(Zn, Hf) co-doped layered hexagonal Al$_{0.67}$Sc$_{0.33}$N with 8.33% Zn and 8.33% Hf on the cation sites, layers held flat, stress-free, one quasi-random Al24Sc16Hf4Zn4N48 cell by DFT-PBEsol (remark: not checked against measurements) -> E − E$_{wz}$ 19.0 meV per formula unit
layered hexagonal phase of BeO with a zinc cation fraction of 8.33%, constrained to stay flat, stress-free, one quasi-random Be44Zn4O48 cell by HSE06 on r2SCAN+rVV10 geometries (remark: not checked against measurements) -> E − E$_{wz}$ 244.8 meV per formula unit
layered hexagonal (held flat) GaN with Li on 2.08% of the cation sites and Hf on 4.17% of the cation sites, stress-free, one quasi-random Ga45Hf2LiN48 cell by DFT-r2SCAN (remark: not checked against measurements) -> E − E$_{wz}$ 420.2 meV per formula unit
zinc-blende Al$_{0.75}$Sc$_{0.25}$N co-doped with 2.08% Ca on the cation sublattice and 2.08% O on the anion sublattice, stress-free, one quasi-random Al35Sc12CaN47O cell by DFT (LDA) (remark: not checked against measurements) -> E − E$_{wz}$ 105.2 meV per formula unit